[DFT (PBEsol)] tetragonal LaBiS (P4/nmm), -2.4% biaxial strain parallel to (001), zero out-of-plane strain (remark: doubtful: the k-mesh, or the interpolation on it, may be too coarse): density of states N(E) averaged over approximately EF ± 0.2 eV = 0.121 states/eV per atom